Simulation summary

PBEsol run on Rh2La3 in R-3, neutral La monovacancy (14-fold site), supercell of 30 atoms finished: density of states within about 0.4 eV of the Fermi level = 0.729 states/eV per atom
HSE06 run on ZnBa2Si2SO6 in P1, short dopant–dopant distance finished: lattice constant a = 6.900 Å, lattice constant b = 7.085 Å, lattice constant c = 9.001 Å, shortest distance between the two S atoms = 3.248 Å
HISS run on Cu2SnBr6 in R-3, sheet, 4 layers finished: ionization energy = 7.25 eV
r²SCAN run on Ni3Pd4Co(11-20) slab in P3m1, thickness t = 6.6 Å finished: surface energy = 1.76 J/m2
r2SCAN+D3(BJ)+SOC run on PoSbI in C2/m, Sn at the Sb position, sublattice concentration 1/12 (remark: doubtful: it includes the strain energy of another functional's geometry) finished: substitution energy = -0.10 eV
r²SCAN run on VTi(001) slab in P4/nmm, thickness t = 6.4 Å finished: density of states within about 0.2 eV of the Fermi level = 1.125 states/eV per atom
r²SCAN run on PtFeCa4O8 in Cmmm finished: calculated band gap = 0.00 eV
r2SCAN+D3(BJ) run on ordered GeS0.5Se1.5 in Cm, Te at the Se position (site 3 of 3), x_Te = 8.33% finished: calculated widest gap near the Fermi level = 1.231 eV, calculated gap between filled and empty levels = 1.231 eV
mTASK run on ordered MgS0.5Te0.5 in R3m finished: calculated smallest direct gap = 4.323 eV
PBEsol run on Cu5Ni2Co in R3m finished: elastic constant C13 = 112.7 GPa, elastic constant C33 = 336.3 GPa, elastic constant C44 = 62.60 GPa, largest spin moment on one atom = 1.633 μB, Poisson's ratio (Hill average) = 0.325, longitudinal speed of sound in a polycrystal = 5.582 km/s
HSE06 run on SrCa8Pd6 in R-3, (11-20) surface, 8.6 Å film finished: calculated band gap = 0.00 eV
r²SCAN run on CuGd3O6(110) slab in P-1, thickness t = 5.9 Å (remark: doubtful: the cells may differ in a second way, such as a distortion that only some of them made, so their differences needn't come from the stated change) finished: calculated band gap = 1.05 eV
rev-vdW-DF2 run on MoReS4 in Pmmn, sheet, 2 layers finished: calculated band gap = 0.00 eV
r²SCAN run on Ca2OsInO6 in P21/c, neutral Ca-on-In antisite, 40-atom cell (remark: not the ground state) finished: mean outward shift of the defect site's first shell of neighbours = 0.085 Å, largest shift of a host atom = 0.096 Å
LDA run on GaIn2Te3(100) slab in I4/mmm, thickness t = 8.6 Å finished: density of states within about 0.2 eV of the Fermi level = 0.385 states/eV per atom
HSE06 run on GaIn4MgO8 in R3m (remark: doubtful: it includes the strain energy of another functional's geometry) finished: energy of formation = -1.75 eV/atom